Task: estimate the r2SCAN+rVV10 result for BiSnSe (Cm).
Answer: DOS at the Fermi level 0.016 per eV per atom